- diamond cubic Si (Fd-3m), Cd on Si's site, charge -1, spin 1/2, about Cs symmetry, nucleus: Si with 3 Si at 2.32 to 2.35 Å and 1 Cd at 2.49 Å, 4.07 Å from the atom with the most spin, mean of 2 alike: HSE06 (remark: sensitive to the k-mesh) Voronoi spin population of the atom 0.043 electrons, PAW-sphere s spin population of the atom 0.002 electrons, local p-channel spin population (PAW-sphere projection) 0.016 electrons, d contribution to the site's PAW-sphere spin magnetisation 0.001 electrons